Calculated properties

compound & space group & case & functional & remark & result \\
\hline
AlN(10-10), with one F on each top Al and one H on each top N & - & etch step *AlF + HF(g) → *AlF-F + H (on 1 N) (HF splitting its H-F bond), 0.93 nm² cell & rev-vdW-DF2//r²SCAN+rVV10 & not checked against measurements; a higher saddle may lie on the way; the saddle covers only a later part of the step & intrinsic activation barrier (referenced to the adsorbed reactants) 1.64 eV; transition-state energy minus the sum of the isolated reactant energies 1.18 eV \\
the reaction cyclo[C(CH2)CHCHCHCH]* → cyclo[C(CH)CHCHCHCH]* + H* on Ir(211) & - & - & optB88-vdW//rev-vdW-DF2 & the same calculation in rev-vdW-DF2 missed its lab check & E$_{a}$ from the adsorbed reactant 0.95 eV; saddle-point energy with respect to the gaseous reactant -2.90 eV \\
reaction Ru(tmm)(CO)3* → Ru(CO)3* + tmm* on Ru(0001) precovered with 3.8 NH per nm² & - & 1.59 nm² cell, tmm: trimethylenemethane & optB88-vdW//rev-vdW-DF2 & the same calculation in rev-vdW-DF2 missed its lab check on clean surfaces' barriers; the barrier may be too high, as the path starts above the reactants' lowest state; DFT didn't follow the whole path & saddle-point energy with respect to the gaseous reactant -1.84 eV \\
aqueous C4H7NO4 & - & singlet, protonated at amine N and carboxyl O; ligand, in any protonation state: iminodiacetate & ωB97M-V/SMD//B3LYP-D4 with 12 explicit outer waters & - & mean net charge of the outer water shell from IAO population analysis -0.05 e \\
CF$_{3}$CO(a) → CF$_{3}$(a) + CO(a) on iodine-precovered rhodium (111) at 4.0 I nm⁻² & - & 1.01 nm² cell & r²SCAN+rVV10//rev-vdW-DF2 & not checked against measurements; the slab's lower magnetic state isn't used & reaction energy for separately adsorbed reactants and products -0.95 eV \\
a-InGaZnO$_{4}$ obtained at a quenching rate of 3 K ps⁻¹ & - & O atom (bonded to 2 In and 1 Ga; 3.02 Å from the defect) at an O vacancy holding two H (charge +2; as one H on metal and a hydroxyl; the missing O was bonded to 2 In and 1 Zn; nearest metals In at 2.1 Å, Zn at 2.1 Å, In at 2.2 Å, Ga at 2.9 Å and Zn at 3.4 Å) & r2SCAN meta-GGA & not checked against measurements; a learned potential made the glass; without the cell's charged background, about 0.2 eV higher per unit of positive charge; with the core hole its sign may differ & initial-state oxygen 1s core-electron binding energy minus its mean value in the film without defects 0.05 eV; O 1s BE shift (initial state only, same atom, defective minus pristine) 0.46 eV \\
quartz (SiO$_{2}$) & P3$_{2}$21 & complex of a Zr dopant on a Si site and an interstitial F atom, charge -1, atom: F with 1 Zr at 2.01 Å and 3 O at 2.49 to 2.56 Å, part of the defect & HSE06 ΔSCF on r²SCAN geometries & such values missed their lab check, which had only other elements & ΔE$_{B}$(F 1s) relative to F_O (q = +1) -7.78 eV \\
pristine RuAl (110) facet & - & Ti atom (bonded to 4 Cl, and to Ru of the surface) of intact adsorbed TiCl4, coverage 1.00 per nm² & PBEsol ΔSCF on r²SCAN+rVV10 geometries & not checked against measurements; partly dissociated, with a bond stretched by over 18%; at best metastable, as a reacted form is lower; less sure for a transition metal in a compound & E$_{B}$(Ti 2p3/2) + Φ(adsorbate-free surface) − E$_{B}$(Ti 2p3/2 of Ti bonded to 4 Cl in gas-phase TiCl$_{4}$) -5.11 eV \\
interstitial O near the interface of amorphous Al2O3 on amorphous InGaZnO4 & - & 3.9 Å into the amorphous InGaZnO4 from interface 1, bonded to 1 Ga + 2 O at charge +2, bonded to 1 Ga + 2 In at charge -2, Fermi level at the VBM of amorphous InGaZnO4, against O2 molecules & HISS & one site in one model; its depth differs with its charge; not checked against measurements & formation energy of the defect with charge q = +2 -2.04 eV; formation energy of the defect with charge q = +1 -0.90 eV \\
Si(100)-(2×1) with 0.5 ML OH and 0.5 ML H (one of each on every dimer, OH all on one side of the row) & - & band of the rock of CH3 bonded to N (mixed with the rock of CH3 bonded to C; the higher in wavenumber of 2 such; 3 modes per cell) at the reacting site after the step O-H* + Hf(NEtMe)4 → O-Hf(NEtMe)3* + HNEtMe, 1.2 nm² cell & r²SCAN+rVV10 & the product may have lower forms & weight of the assigned motion in the band 30 % \\
gas-phase dissociative electron attachment e⁻ + GeHEt → GeEt⁻ + H & - & - & B2GP-PLYP-D3(BJ)//ωB97X-D3(BJ) & not checked against measurements & thermodynamic threshold energy at 0 K 2.03 eV \\
short-circuited Pd(001)/BaTiO$_{3}$(001)/Pd(001) capacitor with a tetragonal P4mm film & - & 16 cation planes thick, ending in TiO2 below and BaO above, fcc Pd strained to fit the film, abrupt single-domain model, polarized toward the top interface & r²SCAN+rVV10 & the same calculation in HSE06 missed its lab check & electron SBH at the interface on the tail side of the polarization vector 0.56 eV; electron Schottky barrier height with polarization pointing toward the interface 0.73 eV; Schottky barrier for holes Φ$_{Bp}$ (P away from the contact) 1.67 eV; hole Schottky barrier height with polarization pointing toward the interface 1.50 eV \\
clean α-Al$_{2}$O$_{3}$(0001) & - & C atom (in C4H12NSi; bonded to 3 H and N; one of 2 alike) of the adsorbed product of the step SiMe2(NMe2)2 → SiMe2(NMe2)* + NMe2*, coverage 0.73 per nm² & PBEsol ΔSCF on r²SCAN+rVV10 geometries & its lab check passed, but had no case like this; the product may have lower forms & BE(C 1s) relative to E$_{vac}$ of the surface prior to adsorption (single-line experimental calibration) 290.65 eV \\
clean GaN (11$\bar{2}$0) & - & neutral Ge atom on Ga's site, 1.14 nm² cell & HSE06-D3(BJ)//r²SCAN+rVV10 & r2SCAN+rVV10 missed its lab check; the reference has a trapped carrier, so it depends on that one's depth & segregation energy from the fifth atomic layer to the top atomic layer (negative if favourable) -1.46 eV; segregation energy from the fifth atomic layer to the second atomic layer (negative if favourable) -0.68 eV; relative energy of the impurity in the third vs. the fifth atomic layer (negative if the third is more stable) -0.44 eV; segregation energy from the fifth atomic layer to the fourth atomic layer (negative if favourable) -0.17 eV \\
GaAs (F-43m) with Zn on 3.7% of the Ga sites (8.1×10²⁰ cm⁻³) & - & periodic array of neutral dopants, at the undoped r2SCAN lattice, no spin-orbit coupling & LAK on r²SCAN geometries & the same calculation in HSE06 missed its lab check & calculated dopant-induced band-gap change ΔE$_{g}$ between host-derived band edges -0.046 eV \\
Si(001)-(2×1) with all other surface sites capped by H & - & reaction SiH2Cl2(g) → SiH2Cl* + Cl* (dissociative adsorption; SiH2Cl goes to the Si atom and Cl to the Ga atom) at the two atoms of one dimer (bare Si and bare Ga), 2.36 nm² cell & transition-state theory on RPBE//r²SCAN+rVV10 & r2SCAN+rVV10 missed its lab check on barriers & log10 of the gas-surface reaction rate in s⁻¹ per free site at a reactant gas pressure of 1 Torr and 400 °C -3.6; log10 of the gas-surface reaction rate in s⁻¹ per free site at a reactant gas pressure of 1 Torr and 600 °C -2.3; log10 of the gas-surface reaction rate in s⁻¹ per free site at a reactant gas pressure of 1 Torr and 800 °C -1.5; log10 of the gas-surface reaction rate in s⁻¹ per free site at a reactant gas pressure of 1 Torr and 1000 °C -0.9 \\
amorphous In-Zn-O with In:Zn = 1:2 & - & In atom (neighbours O at 2.09, 2.09, 2.10, 2.15 and 2.33 Å; nearest metal Zn at 3.11 Å; 4.37 Å from the defect) at an O vacancy (charge +1; the missing O was bonded to 4 In; nearest metals In at 1.9 Å, In at 2.0 Å, In at 2.5 Å, Zn at 2.9 Å and In at 3.0 Å) & r2SCAN meta-GGA & a learned potential made the glass; it may ionize in a larger cell; this form is never the stable one in HSE06 & site-projected s spin magnetisation (PAW sphere) 0.001 electrons; atomic p spin population (PAW sphere) 0.000 electrons; local d spin magnetization in the PAW sphere 0.000 electrons \\
(0001) surface of β-Si$_{3}$N$_{4}$ covered with NH$_{2}$ (6.0 nm⁻²) and NH (6.0 nm⁻²) & - & reaction N-SiH2Cl* + NH2 → N-SiHCl* + NH3 (hydrogen abstraction by a radical; following N-H* + SiH2Cl2 → N-SiH2Cl* + HCl; the grafted Si is bonded to one NH of the surface), 1.50 nm² cell & rev-vdW-DF2//r²SCAN+rVV10 & not checked against measurements & E(separated products) − E(separated reactants) -0.97 eV; E(adsorbed products before desorption) − E(separated reactants) -1.18 eV; volatile by-product desorption energy 0.22 eV \\
Si$_{3}$N$_{4}$/Si(001) & - & Si atom (bonded to 4 Si at 2.29 to 2.45 Å; 3.3 Å from the defect's centre; 2.6 Å into the Si from the interface) at an N dangling bond (backed by two Si) (charge -1; 0.3 Å into the amorphous Si3N4 from the interface) in a stack & HSE06 hybrid DFT & one small model of the interface & q$_{IAO}$(Si) in the ground state -0.12 e \\
C on O's site in a stack of amorphous HfO2 between W(110) electrodes with 6.2 more O per nm² & - & 1.0 Å from the electrode's outer plane at interface 1, at a site bonded to 1 Hf + 2 W, 8.8×10¹³ per cm² & GGA-PBEsol & one site in one model; another form of the defect shifts it differently; only its sign was checked against measurements & ΔSBH for electrons (positive = increase in effective work function) -0.02 eV \\
amorphous oxide with a metal composition of In:Ga:Zn = 2:1:3 & - & O atom (bonded to 1 Ga and 3 Zn; 3.25 Å from the defect) at interstitial H (charge +1; as a hydroxyl; nearest metals Zn at 2.3 Å, In at 2.3 Å, Zn at 2.4 Å, Ga at 2.7 Å and Zn at 3.0 Å) & r2SCAN meta-GGA & not checked against measurements; a learned potential made the glass; without the cell's charged background, about 0.2 eV higher per unit of positive charge; with the core hole its sign may differ & initial-state oxygen 1s core-electron binding energy minus its mean value in the film without defects 0.14 eV; O 1s BE shift (initial state only, same atom, defective minus pristine) 0.41 eV \\
Ti$_{2}$CN & I4$_{1}$/amd & diffusion of the Ag$_{\mathrm{Ti}}$-V$_{\mathrm{Ti}}$ complex, an ordered alloy & r2SCAN meta-GGA & this method missed its lab check; diffusion in real samples may be far faster & Q with thermal equilibrium vacancies (relative to bulk Ti) 9.37 eV \\
homogeneous gas reaction MoO$_{2}$F$_{2}$ + HCHO → Mo(HCOO)(OH)F$_{2}$ (addition route) & - & - & r²SCAN-D4//ωB97X-D3(BJ) & not checked against measurements & heat of reaction ΔH at 298 K 9.5 kJ/mol \\
the aqueous cleavage of the Al-O bond of Al(OH)F(H2O)-OAl(OH)2(H2O) (a cluster model of Al2O3) by water & - & 3 further explicit waters, in pure water, hydrolysis & r²SCAN-D4/SMD//B3LYP-D4 & this method missed its lab check; the metal has fewer neighbors than in many solids, so may react far more easily than its film; the metal may hold too few waters; ωB97M-V's barriers on metals are below measured ones; forms with a further bridge, which can be much lower, were left out & ΔG‡(25 °C, largest rise from reactants or any earlier minimum) 35.5 kJ/mol; per-bond log10 TST rate (rate in s⁻¹) in water alone at T = 25 °C 6.6 \\